We ran HSE06 on Ag<sub>Mg</sub> in CaMgScIn in F-43m (1 in every 8 substituted) and found that its electronic density of states near the Fermi level (within about 0.4 eV) is 0.443 states/eV per atom.